First-principles data

When fluorite-type Si2Ni is calculated with DFT (LDA), the density of states within about 0.2 eV of the Fermi energy is 0.295 states/eV per atom and the Fermi velocity averaged over the Fermi surface is 6.775 10⁵ m/s.

When L12 Fe3Ga (under biaxial strain of +1.5% in the (001) plane) is calculated with DFT-PBE, the net spin moment is 1.73 μB/atom.

We ran DFT-PBE on LaLuO3 in C2/m and found that its shortest Lu–neighbor distance in the first coordination shell is 2.104 Å and its maximum distance from Lu to its first-shell neighbors is 2.246 Å.

When iron fluoride (FeF2) in P4_2/mnm, no. 136 is calculated with DFT-PBEsol, the polycrystalline transverse sound velocity is 2.757 km/s and the Debye temperature from elastic constants is 405.4 K. In the lab, it shows a Debye temperature of 298 K.